{"compound": "AsBa4I2Se", "space_group": "P2/m, #10", "method": "r2SCAN+rVV10", "volume per atom [Å^3/atom]": 40}
{"compound": "AsTeZr", "space_group": "Immm, #71", "method": "r²SCAN", "volume per atom [Å^3/atom]": 24}
{"compound": "C18H10Br2Cl4N2", "space_group": "P21/c, #14", "method": "r2SCAN+rVV10", "volume per atom [Å^3/atom]": 13}
{"compound": "Cu3Cr3Te8", "space_group": "R-3m", "method": "r²SCAN", "volume per atom [Å^3/atom]": 25}
{"compound": "BeSe", "space_group": "P-3m1, #164", "method": "r2SCAN+rVV10", "volume per atom [Å^3/atom]": 18}
{"compound": "La2PdRu", "space_group": "P4/mmm, #123", "method": "r²SCAN", "volume per atom [Å^3/atom]": 23}
{"compound": "RhIr2B2", "space_group": "P21/m", "method": "r²SCAN", "volume per atom [Å^3/atom]": 11}
{"compound": "Hf2In5", "space_group": "P4/mbm, #127", "method": "r²SCAN", "volume per atom [Å^3/atom]": 23}
{"compound": "BaMg4Zn", "space_group": "Pmma", "method": "r²SCAN", "volume per atom [Å^3/atom]": 27}
{"compound": "RhS5Y6", "space_group": "C2/m, #12", "method": "r²SCAN", "volume per atom [Å^3/atom]": 22}
{"compound": "C16H14O2S", "space_group": "P-1, #2", "method": "r2SCAN+rVV10", "volume per atom [Å^3/atom]": 10}
{"compound": "BePo2Rb2", "space_group": "Ibam, #72", "method": "r2SCAN+rVV10", "volume per atom [Å^3/atom]": 38}